{"formula": "MgO", "sg": "Fm-3m", "case": "C on O's site, charge +4", "xc": "r2SCAN", "remark": "such values missed their lab check, which had only other elements; the frozen core may make Mg's shifts 10 to 20% too large", "initial-state contribution to the Mg 2p XPS binding-energy shift from the pristine crystal, averaged over 3 atoms 2.1 Å from the defect centre [eV]": 1.95, "initial-state contribution to the Mg 2p XPS binding-energy shift from the pristine crystal, averaged over 3 atoms 2.9 Å from the defect centre [eV]": 1.61, "Mg 2p initial-state CLS (binding-energy scale, perfect-crystal reference) of one atom at a distance of 3.1 Å from the defect centre [eV]": 1.76}